According to r2SCAN ΔSCF, a N(O)-Ti(Mg) pair in magnesia (charge +1, atom: O with 1 Ti at 2.04 Å and 5 Mg at 2.12 to 2.20 Å, 2.0 Å from the defect) (remark: such values missed their lab check) has an O 1s BE shift vs. pristine crystal of 0.77 eV, an initial-state O 1s binding-energy shift with respect to the pristine crystal of 1.15 eV and a final-state relaxation contribution to the O 1s BE shift from the perfect-lattice value of -0.38 eV.
At the rev-vdW-DF2 level, CH2OH adsorbed on Ru(0001) precovered with 11.8 O per nm² (1.02 nm² cell) (remark: this method missed its lab check on clean surfaces) shows a formation energy w.r.t. CH4(g) + H2O(g) + H2(g) of 1.24 eV and an adsorption energy difference from the bare surface (positive if weaker) of 0.46 eV.
According to DFT (r2SCAN), an O vacancy holding one H in amorphous In-Sn oxide (In:Sn = 5:1) (mean over sites, Fermi level at the conduction band minimum, against ½O2 and ½H2) (remark: a learned potential made the glass; not checked against measurements; some of its traps are shallow in r2SCAN, and may ionise in a larger cell; at some sites another trap is over 1 eV lower) has an E_form, charge state -1 of 5.48 eV.
According to hybrid DFT (HSE06), Hf on Al's site next to N on O's site in θ-Al2O3 in C2/m (in its lowest form at each charge) (remark: not checked against measurements) has a V_rel (q = 0) of 13.1 Å³, a slope of the defect formation energy versus biaxial strain in the (001) plane (tensile positive) for charge state 0 of -276 meV/% and a dE_f/dε (uniaxial stress ∥ [100], tensile ε > 0, q = 0) of -81 meV/%.
According to rev-vdW-DF2, a 6-layer stack of BN in Ab Bc Ab Bc Ca Ab stacking (sites lettered from the bottom, anions in capitals) (remark: not checked against measurements) has an in-plane lattice constant held at the single-layer value of 2.509 angstrom, a potential step ΔV (upper minus lower vacuum) of 416.7 mV and a vertical 2D polarization (up is positive) of 3.69 pC/m.
At the r2SCAN+rVV10 level, an antiparallel bilayer of CdI2-type ZnBr2 on ZrSe2 sliding from AbC AcB to AbC BaC stacking (sites lettered from the bottom, anions in capitals, strained to a common lattice) (remark: not checked against measurements) shows a lattice parameter of 3.764 angstrom, a biaxial strain in the ZrSe2 layer of -0.73 %, a biaxial strain of the CdI2-type ZnBr2 layer of 1.07 %, a change in the electrostatic potential discontinuity, top-side minus bottom-side vacuum of -60.2 mV, a switchable P_2D (half the absolute change in vertical dipole per area) of 0.266 pC/m and a layer–layer binding energy per unit area, AbC AcB stacked of 14.63 meV/Å².
According to LAK ΔSCF on r2SCAN geometries, an O atom (bonded to 1 Al at 1.82 Å, 1 Hf at 2.05 Å and 1 W at 2.12 Å; bonded to the added Al; 1.3 Å outside the electrode's outer plane) at Al on W's site (in the electrode's outer plane) in a stack of W(110)/a-HfO2/W(110) stack with 6.2 extra O atoms per nm² (remark: atoms' shifts narrowly missed their lab check; one small model of the interface; the stack has a lower, rebuilt form) has an O 1s chemical shift relative to the same atom in the absence of the defect of -0.22 eV.
According to DFT (r2SCAN), a Ga atom (bonded to 5 O at 1.87 to 2.01 Å) in amorphous indium gallium oxide with an atomic In:Ga ratio of 1:1 (defect-free, quenched sample 5) (remark: such values missed their lab check; a learned potential made the glass) has a ⁷¹Ga quadrupolar coupling constant C_Q of -11.4 MHz and a ηQ of 0.61.
According to one-shot HSE06 on r2SCAN+rVV10 orbitals and geometries, a substrate-free Hf0.5Zr0.5O2 film with a thickness of 8 cation layers, cut parallel to the (011) plane of the polar Pca21 crystal (polar axis c, Hf and Zr in alternate planes, with 1 × (3 O replaced by 2 N) on each face per 37 Å² cell) (remark: not checked against measurements; the bare film is only metastable) has an ionisation energy change ΔIE from the bare film (bulk band-edge reference, two-face average) of 0.46 eV.
At the r2SCAN ΔSCF on r2SCAN+rVV10 geometries level, a C atom (in C10H15Sr; bonded to 3 H and C; one of 5 alike) of reacted Sr(C5Me5)2 (split into C10H15Sr (on O) and C10H16 (with H from the slab, with no bond to the surface)) on α-cristobalite SiO2(101) with 4.9 single silanols per nm² (coverage 0.61 per nm²) (remark: its lab check passed, but had no case like this; other products may be lower) shows a C 1s core-level binding energy (CLBE, from the surface's pre-adsorption vacuum level, aligned to one measured peak) of 289.71 eV.
At the r2SCAN+rVV10 level, one Ar atom in amorphous Hf2Si2O5N2 (remark: not checked against measurements; a learned potential made the glass; in some cells the energy may include a settling of the glass) shows an insertion energy at the most favorable site (from the gas phase, negative when bound, median across 5 cells) of 0.16 eV and a median solution energy over 5 cells with zero-point correction (most favourable site in each, relative to the free gas, negative if bound) of 0.19 eV.
At the harmonic transition-state theory on r2SCAN+rVV10//rev-vdW-DF2 level, the reaction NiCp(NO)* → Ni(NO)* + (Cp)* on Si-terminated NiSi2(111) precovered with 7.8 Cl per nm² (1.15 nm² cell) (remark: the same calculation in rev-vdW-DF2 missed its lab check on clean surfaces' barriers; the surface itself rearranges; the layer rearranges into a higher form than its reference, and a lower one may exist; any barrier to entering the layer is left out; only an estimate, as no saddle converged; may be too fast, as any rise to the separated fragments isn't counted) shows a log₁₀ of the reaction probability per gas-surface collision at 300 °C, without blocking by the layer of -13.6.
At the harmonic transition-state theory on RPBE//rev-vdW-DF2 level, the reaction CHCHC* → CHC* + CH* on Ru/Si-terminated CsCl-type RuSi(110) precovered with 14.4 Si per nm² (0.97 nm² cell) (remark: the surface itself rearranges; an adsorbed state may be short-lived; the barrier may be far too high, as the path may not begin at the reactant's lowest pose; the products may have a lower form, or attract) shows a log10 of the reverse rate constant in s⁻¹ at 300 °C, per site at unit coverages of -3.4.
According to r2SCAN-D4//ωB97X-D3(BJ), the gas-phase ion-pair formation e⁻ + TeCl(NHtBu) → Te(NHtBu)⁺ + Cl⁻ + e⁻ (remark: not checked against measurements; a ground state's spin is unsure) has a thermochemical reaction threshold ΔE(0 K) of 6.61 eV.
At the DFT (r2SCAN) level, the recoil ejection of H from the surface of rearranged form of amorphous HfO2 with F, then modified (added HF: 5.0 per nm²) (kick along the outward normal to the H atom, which has 1 H-F bond to the surface and lies 2.36 Å below the highest atom, 1.19 nm² cell at 0 K) (remark: a learned potential made the glass) shows an interatomic distance in the H–F bond to the surface before momentum transfer of 1.03 angstrom, an initial Bader charge of the H recoil atom of 0.79 e and a mean Bader charge on the bonded F neighbors before the kick of -0.83 e.
At the PBE0-D3(BJ)/SMD//B3LYP-D4 level, the aqueous cleavage of the Ge-Ge bond of GeH3-GeH3 (a cluster model of germanium) by HF with H3O⁺ (3 further explicit waters, etchant at 1 mol/L, its parts already together, direct path with no adduct) (remark: this method missed its lab check) shows a ΔGRC relative to isolated reactants (T = 25 °C) of 28.1 kJ/mol and a Gibbs energy ΔG of the post-reactive complex relative to the reactants at infinite separation (25 °C) of 32.3 kJ/mol.
At the hybrid DFT (HSE06) level, a Si vacancy close to the interface between pseudomorphic Si and the underlying Si0.75Ge0.25(001) (7.4 Å into the Si from interface 1, at a site bonded to 4 Si) (remark: one site in one model; this method missed its lab check) shows an a_iso (29Si, atom with the most spin, q = +1) of -284.3 MHz.
At the LC-ωPBE-D3(BJ)/SMD//B3LYP-D4 level, Si-O scission by HOAc (aqueous, SiO2 modeled as the cluster Si(OSiH3)F2-OSiH3) (3 further explicit waters, etchant at 1 mol/L, associative path) (remark: this method missed its lab check) shows a Gibbs free energy of the intermediate (adduct) relative to the separated reactants at 25 °C of 42.4 kJ/mol.
At the DFT (r2SCAN) level, an O atom (bonded to 2 Ga and 1 Zn; 3.85 Å from the defect) at interstitial H (charge +1; as a hydroxyl; nearest metals Ga at 2.3 Å, Zn at 2.4 Å, Zn at 2.8 Å, Ga at 3.0 Å and Ga at 3.3 Å) in amorphous gallium zinc oxide with an atomic Ga:Zn ratio of 5:1 (remark: not checked against measurements; a learned potential made the glass; without the cell's charged background, about 0.2 eV higher per unit of positive charge; with the core hole its sign may differ) shows an O 1s BE shift (initial state only) vs. mean O BE of the defect-free film of 0.03 eV and an O 1s binding energy shift in the initial-state approximation, relative to the same atom without the defect of 0.50 eV.
At the ωB97X-D3(BJ) level, the gas-phase ligand exchange RhH2F4 + BH3 → RhH3F3 + BH2F shows a r_B–F (new bond in product 2) of 1.32 angstrom, a B–F Mayer bond order in the second product (new bond) of 1.21 and a Hirshfeld charge at the B center of the second product of 0.26 e.
According to G0W0@ωB97X-D3(BJ)//ωB97X-D3(BJ), gaseous RhOBr2 (name: dibromooxorhodium) (remark: not checked against measurements) has a binding energy of occupied level 13 counted down from the HOMO, degenerate levels counted once of 13.6 eV, a binding energy of occupied level 14 counted down from the HOMO, degenerate levels counted once of 13.7 eV, a binding energy of occupied level 15 counted down from the HOMO, degenerate levels counted once of 14.4 eV, a binding energy of occupied level 16 counted down from the HOMO, degenerate levels counted once of 15.5 eV, a binding energy of occupied level 17 counted down from the HOMO, degenerate levels counted once of 15.9 eV and a binding energy of occupied level 18 counted down from the HOMO, degenerate levels counted once of 16.1 eV.
At the HSE06-D3(BJ)//r2SCAN+rVV10 level, the reaction O-H* + O-SiH(NMe2)2* → (O)2SiH(NMe2)* + HNMe2 (later ligand exchange; following O-H* + SiH(NMe2)3 → O-SiH(NMe2)2* + HNMe2; the grafted Si is bonded to one O of the surface) on Si(100)-(2×1):OH,H (1 OH + 1 H per dimer, all OH on one side of the row) (1.18 nm² cell) (remark: its k-points omit Γ, so the gap may be too wide) shows a theoretical thin-slab Eg including surface states prior to reaction of 1.99 eV, an E_HOMO (slab, vs. vacuum, before reaction) of -4.82 eV, a slab LUMO energy relative to vacuum before the reaction step of -2.84 eV and a theoretical HOMO–LUMO gap of the thin slab at the TS (including surface states) of 1.94 eV.
At the r2SCAN+rVV10//rev-vdW-DF2 level, the reaction Ni(CH2CHCH2)(Cp)* → Ni(Cp)* + CH2CHCH2* on Ni-terminated δ-Ni2Si(100) (axes b < a < c) precovered with 1.9 CH2CHCH2 per nm² (1.05 nm² cell) (remark: the same calculation in rev-vdW-DF2 missed its lab check on clean surfaces' barriers; the layer rearranges into a higher form than its reference, and a lower one may exist; an adsorbate's ring lies on the surface, and has nearly left its metal; no saddle was found on the path) shows a ΔE_max of the proposed path vs. adsorbed reactant of 0.73 eV.
According to DFT (r2SCAN), nickel atom replacing aluminum at the Σ3 [1-10](112) symmetric tilt grain boundary in IrAl of CsCl type (substituting for Al 1.3 Å from the boundary plane, one solute atom per 0.88 nm²) (remark: not checked against measurements) has an impurity segregation energy with respect to a substitutional lattice site in bulk IrAl (negative if bound) of -0.37 eV.
According to r2SCAN+rVV10, one Ar atom in SiOₓ (amorphous, x = 1.5, cell formula Si44O66) (at one cell's bottleneck, in a ring of 6 Si and 6 O atoms, centred 1.95 Å from the nearest atom of the undisturbed glass, closest contact Ar to O 2.48 Å, at the transition state) (remark: the glass is a bond-switching model) has an ω_harm of the guest (highest mode, fixed host) of 300 cm⁻¹ and a harmonic vibrational frequency of the guest's 2nd highest mode with the glass atoms frozen of 220 cm⁻¹.
At the LAK on r2SCAN geometries level, a Ga atom (bonded to 4 O; 2.99 Å from the defect) at an O vacancy holding one H (charge +1; as H on metal; the missing O was bonded to 2 Ga and 1 Zn; nearest metals Zn at 1.7 Å, Ga at 1.8 Å, Ga at 3.1 Å, Ga at 3.3 Å and Ga at 3.3 Å) in amorphous Ga-Zn oxide (Ga:Zn = 2:1) (remark: such values missed their lab check; a learned potential made the glass) shows a ⁷¹Ga quadrupolar coupling constant C_Q of -17.0 MHz.
According to rev-vdW-DF2//r2SCAN+rVV10, C54-TiSi2(001), restructured from the clean surface, after adsorbing 11.5 I per nm² (1.57 nm² cell) (remark: a rebuilt layer, which a real surface needn't reach) has an E_vac − EF of 5.29 eV and a Φ(modified) − Φ(unmodified) of 0.70 eV.
According to DFT (r2SCAN), Zn-site W with added H close to the a-Al2O3/a-InGaZn4O7 interface (2.7 Å into the amorphous InGaZn4O7 from interface 1) (remark: one site in one model; includes a wider rearrangement of the stack; an unsure charge correction; not checked against measurements) has a H binding energy with EF at the valence band edge of a-InGaZn4O7 (free-atom reference, positive = bound) of 4.25 eV, a binding energy Eb referenced to an isolated H atom, positive for a bound state, for the Fermi level at the middle of the amorphous InGaZn4O7 band gap of 3.59 eV and an energy required to remove the H atom to a free atom, with the Fermi level at the CBM of amorphous InGaZn4O7 of 2.93 eV.
At the r2SCAN+rVV10 on r2SCAN geometries level, the recoil ejection of Si from the surface of bare CoSi2(111), ending in a Si-Co-Si trilayer (kick along the outward normal to the Si atom, which has 3 Si-Si and 3 Si-Co bonds to the surface and is outermost, 1.10 nm² cell at 0 K) (remark: not checked against measurements) shows a neutral Si removal energy at frozen geometry of 6.42 eV.
At the r2SCAN+rVV10 level, the band of the rock of CH2 bonded to two C (mixed with the rock of CH3 bonded to C; one mode per cell) at the reacting site after the step N-H* + Ru(EtCp)(dmpd) → N-Ru(EtCp)* + Hdmpd (dmpd = 2,4-dimethylpentadienyl) on β-Si3N4(0001) with 6.0 NH2 and 6.0 NH per nm² (1.5 nm² cell) (remark: the product may have lower forms) shows a contribution of the assigned motion to the band of 33 %.
According to r2SCAN+rVV10, the band of the symmetric Sn-C stretch of CH3 bonded to Sn (one mode per cell) at the reacting site after the step O-SnMe3* + H2O → O-SnMe2(OH)* + CH4 (earlier: SnMe4 binds at O-H and loses Me as CH4) on amorphous InGaZnO4 surface with 6.9 OH groups per nm² (1.2 nm² cell) (remark: such values missed their lab check in r2SCAN+rVV10; one small patch, and a learned potential made the glass; the product may have lower forms) has a harmonic vibrational frequency of 515 cm⁻¹ and a harmonic wavenumber after deuteration (H → D) of 470 cm⁻¹.
According to RPBE ΔSCF on r2SCAN+rVV10 geometries, a Co atom (bonded to 4 C and Co) of intact adsorbed dicobalt hexacarbonyl tert-butylacetylene on bare NiSi(010), in the setting Pnma, whose b is the shortest axis (coverage 0.44 per nm²) (remark: its lab check passed, but had no case like this; the thin slab distorts; the surface is metastable, as it has a lower form; partly dissociated, with a bond stretched by over 18%; its calibration, in a metal, may not carry over; a bond of the surface opens; less sure for a transition metal in a compound) has a Co 2p3/2 core-level binding energy relative to EF (calibrated against one experimental peak) of 779.78 eV.